First-principles data

Formula & Method & Percent change in lattice parameter a per 1% change in volume & Percentage b-axis strain at 1% volumetric strain & Axial strain ε$_c$ (%) at a volume strain of 1% \\
\hline
monoclinic wolframite scandium niobate & DFT-r2SCAN & 0.19 & 0.49 & 0.31 \\